OFR2 gives Al4Fe5Pb [P4/mmm] an electronic density of states near the Fermi level (within about 0.2 eV) of 0.939 states/eV per atom, a DOS spin polarization near EF of -69.50 % and a max. atomic spin moment ms of 2.412 Bohr magnetons.

TM predicts that ordered Ti0.5Hf0.5N [R-3m] has an electronic density of states near the Fermi level (within about 0.2 eV) of 0.395 states/eV per atom and an avg. Fermi velocity vF of 6.471 10⁵ m/s.